Simulation summary

When the gas-phase abstraction ScCl3 + GeH3 → ScCl2 + GeH3Cl is calculated with ωB97X-D3(BJ), the Sc Hirshfeld charge (first product) is 0.66 e, the Ge–Cl internuclear separation for the new bond in the second-listed product is 2.15 angstrom, the Mayer bond order of the new Ge-Cl bond in the second product is 1.01 and the Ge Hirshfeld charge (product 2) is 0.33 e.